Computed values

With r2SCAN meta-GGA, we obtain for Hf$_{2}$Co$_{2}$Zn [P4/mbm, No. 127] a DOS within ~0.2 eV of E$_{F}$ of 0.930 states/eV per atom.

With DFT-LDA, we obtain for RbIrF$_{6}$ [R$\bar{3}$m, No. 166] (on the lattice of KIrF6) a DOS within ~0.2 eV of E$_{F}$ of 0.860 states/eV per atom, a spin polarization near the Fermi level of -99.96 % and a maximum local spin moment of 0.851 Bohr magnetons.

Calculations on Lu$_{2}$CuN$_{3}$ [Immm, No. 71] (on the lattice of La2CuN3) with r2SCAN meta-GGA yield a DOS within ~0.2 eV of E$_{F}$ of 0.524 states/eV per atom.

With r2SCAN meta-GGA, we obtain for Au$_{3}$BiO$_{6}$ [Cmmm, No. 65] (on the lattice of Cu3BiO6) a DOS within ~0.2 eV of E$_{F}$ of 0.405 states/eV per atom.

Calculations on Hf$_{5}$Bi$_{4}$ [I4/m, No. 87] (+0.8% biaxial strain in the (001) plane) with DFT-LDA yield a DOS within ~0.2 eV of E$_{F}$ of 0.984 states/eV per atom.

With r²SCAN-L, we obtain for AgAu$_{2}$Sb [Pmmm, No. 47] a DOS within ~0.2 eV of E$_{F}$ of 0.350 states/eV per atom.

With MS-PBEl, we obtain for CrRu$_{2}$Rh$_{6}$ [C2/m, No. 12] a DOS within ~0.2 eV of E$_{F}$ of 1.057 states/eV per atom.

With DFT (PBEsol), we obtain for CaCu$_{2}$In [R$\bar{3}$m, No. 166] a DOS within ~0.2 eV of E$_{F}$ of 0.411 states/eV per atom, a mean Fermi speed of 7.581 10⁵ m/s, a G$_{VRH}$ of 27.02 GPa, an E$_{VRH}$ of 68.70 GPa, an elastic constant C$_{11}$ of 140.4 GPa and an elastic constant C$_{12}$ of 67.81 GPa.